{"formula": "CaCrNb2N4", "sg": "Cmcm", "xc": "DFT-r2SCAN", "states at the Fermi level [per eV per atom]": 0.28}
{"formula": "ordered AuIn0.5Ga0.5", "sg": "P21/m", "xc": "DFT-r2SCAN", "remark": "metallic, and in good metals electrons carry most of the heat", "bulk over shear modulus": 3.51, "longitudinal sound speed [km/s]": 3.19, "transverse sound speed [km/s]": 1.45, "mean sound speed [km/s]": 1.64, "Debye temperature [K]": 181, "minimum lattice thermal conductivity [W/(m K)]": 0.47}